Computed values

CrMnRuSi (space group I-4m2)
functional: r2SCAN meta-GGA
formation energy: -0.30 eV per atom